First-principles data

| Crystal | Space group | System | Functional | Electron affinity [eV] |
|---|---|---|---|---|
| Ni4ZnO5 | C2/m, #12 | (010) facet, terminated by Ni4ZnO5 over Ni4ZnO5, from the bulk band edges | HSE06 hybrid DFT | 2.1 |